DFT results

According to r²SCAN + SOC, holes in the valence band of AuAgTe (C2/m, #12) (remark: The undoped crystal's own electrons and holes change the coefficient by 10 μV/K or more up to 10²¹ per cm³ at 300 K, up to 10²¹ at 600 K and up to 10²¹ at 900 K, and the second set's often at heavier doping and lower temperature too. Those values hang on the overlap, and on giving electrons and holes the same relaxation time. r2SCAN can close a real gap. HSE06 gives these bands no gap) has a max. power factor/τ (T = 300 K) of 2.3 ×10¹⁰ W/(m K² s), a max. power factor/τ (T = 600 K) of 7.6 ×10¹⁰ W/(m K² s) and a max. power factor/τ (T = 900 K) of 12 ×10¹⁰ W/(m K² s).

At the HSE06 + SOC level, holes in γ′-GaSe (R-3m) shows a S at carrier concentration 1e+18 cm⁻³ and T = 600 K of 516 μV/K, a S at carrier concentration 1e+19 cm⁻³ and T = 600 K of 320 μV/K, a S at carrier concentration 1e+20 cm⁻³ and T = 600 K of 143 μV/K and a S at carrier concentration 1e+21 cm⁻³ and T = 600 K of 38 μV/K.

At the r²SCAN+U level, Mn2ZnF6 (P4_2/mnm, #136) (temperature: 300 K) shows a phononic part of the thermal conductivity for heat flow along the crystallographic a axis of 5.4 W/m-K, a lattice thermal conductivity along the b axis of 5.4 W/m-K and a κL,c of 6.9 W/m-K.

At the DFT-r2SCAN level, β-CdP2 (P4_32_12, #96) shows a largest ωLO among the polar modes of 468 1/cm.

At the DFT-r2SCAN level, TlCsO2 (R-3m, #166) (temperature: 300 K) shows a 50% thermal conductivity accumulation frequency at 100 nm grain size of 72 1/cm and a 90% thermal conductivity accumulation frequency at 100 nm grain size of 200 1/cm.

According to DFT-r2SCAN, Zn3RhSr4 (Pmm2, #25) has a dimensionless electron–phonon coupling (EPC) strength λ of 0.35, a relative contribution of the three lowest phonon branches to λ of 30 %, a SC transition temperature (Tc) of 0.00 K, an anisotropic Tc of 0.00 K, an electronic specific heat coefficient γ including electron-phonon enhancement of 14 mJ/(K² mol of formula units) and a density of states at the Fermi level for both spins of 0.55 per eV per atom.

At the DFT-r2SCAN level, RhIn7GeO8 (F-43m, #216) (remark: signs depend on the cell's orientation) shows a piezoelectric strain coefficient d14 of -12.3 pC/N.

At the r²SCAN + SOC level, holes in the valence band of monoclinic SiP2O7 (P2_1/c, #14) (remark: The holes are so heavy that they may hop rather than move in bands, which the calculation assumes) shows a S at carrier concentration 1e+18 cm⁻³ and T = 300 K of 726 μV/K, a S at carrier concentration 1e+19 cm⁻³ and T = 300 K of 528 μV/K, a S at carrier concentration 1e+20 cm⁻³ and T = 300 K of 331 μV/K and a S at carrier concentration 1e+21 cm⁻³ and T = 300 K of 149 μV/K.

According to DFT-r2SCAN, ScBiO3 (P2_1/c, #14) (remark: without LO-TO splitting) has a maximum zone-center phonon frequency (no LO-TO splitting) of 629 1/cm.

At the DFT-r2SCAN level, infinite-layer CuCaO2 shows a scattering efficiency per unit path length and solid angle of the strongest Raman peak of 0 ×10⁻⁹ per cm per sr and a total Raman scattering efficiency of 0 ×10⁻⁹ per cm per sr.

At the r²SCAN + SOC level, AgInSe2 (Pna21) (remark: The undoped crystal's own electrons and holes change the coefficient by 10 μV/K or more up to 10¹⁸ per cm³ at 600 K and up to 10¹⁹ at 900 K, and the second set's often at heavier doping and lower temperature too. Those values, of which some even have their sign reversed, hang on the gap, and on giving electrons and holes the same relaxation time. r2SCAN usually makes a gap too narrow. HSE06 gives these bands a gap of 0.99 eV) shows an intrinsic electron or hole concentration at 300 K of 2.9e+14 cm⁻³, an intrinsic electron or hole concentration at 600 K of 1.1e+17 cm⁻³ and an intrinsic electron or hole concentration at 900 K of 1.1e+18 cm⁻³.

At the DFT-r2SCAN level, SnNb2Ta (P4_2/mmc, #131) shows a median phonon energy weighted by contribution to the resistivity at 77 K of 10 meV.

At the r²SCAN+rVV10 and r²SCAN level, ZrGeTeSe3 (Cmc2_1, #36) shows a maximum thickness-shear-mode (TSM) coupling coefficient k² of 1.0 %, a thin-film piezo coefficient e31f (max.) of 0.27 C/m2 and a largest energy harvesting figure of merit e31,f²/ε of 0.56 GPa.

At the HSE06 + SOC level, holes in the valence band of ilmenite NaSbO3 (R-3, #148) (remark: The holes are so heavy that they may hop rather than move in bands, which the calculation assumes) shows a S at carrier concentration 1e+18 cm⁻³ and T = 300 K of 834 μV/K, a S at carrier concentration 1e+19 cm⁻³ and T = 300 K of 636 μV/K, a S at carrier concentration 1e+20 cm⁻³ and T = 300 K of 438 μV/K and a S at carrier concentration 1e+21 cm⁻³ and T = 300 K of 241 μV/K.

At the r²SCAN + SOC level, PbFCl-type HoSF shows a σa/τ (undoped, 900 K) of 0.00027 ×10¹⁸ per Ω m s and a σcc/τ at zero doping and T = 900 K of 7e-05 ×10¹⁸ per Ω m s.

According to r²SCAN+U, betaII-FeLi2SiO4 has a 1D u_rms(Li) at 0 K of 0.078 Å, a 1D u_rms(Fe) at 0 K of 0.045 Å, a 1D u_rms(Si) at 0 K of 0.042 Å and a 1D u_rms(O) at 0 K of 0.055 Å.

At the DFT-r2SCAN level, FeAsS (P2_1/c, #14) (temperature: 300 K) shows a median mean free path of heat carriers of 89 nm, a median velocity of the phonons responsible for heat conduction of 4.0 km/s and a median lifetime of the phonons responsible for heat conduction of 21 ps.

At the r²SCAN and r²SCAN+rVV10 level, HfP2S6 (Fdd2, #43) shows a max. EO coefficient rij of 4.35 pm/V, a max. electro-optic FOM (n³r) of 48.5 pm/V and a maximum n³r/ε with ε along the applied field of 5.94 pm/V.

According to DFT-r2SCAN, Au2SrF8 (I422, #97) has a centroid of the Sr-projected phonon DOS of 134 1/cm, a centroid of the Au-projected phonon DOS of 144 1/cm and a centroid of the F-projected phonon DOS of 306 1/cm.

At the HSE06 + SOC level, n-type conduction in CdI2-type SnSe2 shows a S at carrier concentration 1e+18 cm⁻³ and T = 300 K of -525 μV/K, a S at carrier concentration 1e+19 cm⁻³ and T = 300 K of -328 μV/K, a S at carrier concentration 1e+20 cm⁻³ and T = 300 K of -149 μV/K and a S at carrier concentration 1e+21 cm⁻³ and T = 300 K of -35 μV/K.

At the DFT-r2SCAN level, Ga2GeSe (I-42d) (at 600 K) shows a median mean free path of heat carriers of 39 nm, a median velocity of the phonons responsible for heat conduction of 2.2 km/s and a median lifetime of the phonons responsible for heat conduction of 17 ps.

At the DFT-r2SCAN level, Bi2O6S (C2/c, #15) shows a cV(298 K) of 0.302 J g⁻¹ K⁻¹.

According to r²SCAN + SOC, n-type conduction in Be4TeO7 (F-43m, #216) has a S at carrier concentration 1e+18 cm⁻³ and T = 300 K of -356 μV/K, a S at carrier concentration 1e+19 cm⁻³ and T = 300 K of -170 μV/K and a S at carrier concentration 1e+20 cm⁻³ and T = 300 K of -49 μV/K.

According to r²SCAN+U, Mg7NiO8 (P4/mmm) (at 300 K) has a 50% thermal conductivity accumulation frequency at 100 nm grain size of 191 1/cm and a 90% thermal conductivity accumulation frequency at 100 nm grain size of 418 1/cm.